First-principles data

[PBEsol] orthorhombic HfNbCN [Pmma]: volume = 11 Å³ per atom